AlAsGa<sub>2</sub>N<sub>2</sub> in C222<sub>1</sub> / DFT (r2SCAN) / effective mass of electrons: 0.15 m_e
lanthanum chromate(V) (LaCrO4) in I41/a, ferromagnetic (001) sheets with alternating magnetization / vdW-DF-cx (remark: doubtful: it includes the strain energy of another functional's geometry) / energy relative to the FM-initialized state: 21.30 meV per Cr atom
CoGeMn in P-62m / DFT (r2SCAN) (remark: doubtful: it relaxed to a cell whose proportions differ from the given one's by over 8%) / transverse sound velocity v<sub>t</sub> of the polycrystalline aggregate: 2.707 km s⁻¹ / Debye temperature from elastic constants: 382.4 K
ordered Mg<sub>0.5</sub>Cd<sub>0.25</sub>Hg<sub>0.25</sub>Se in I-42m / DFT (PBEsol) / lattice constant a: 6.051 angstrom / c-axis lattice parameter: 11.92 angstrom / theoretical density: 5.155 g/cc / mean nearest-neighbour distance: 2.590 angstrom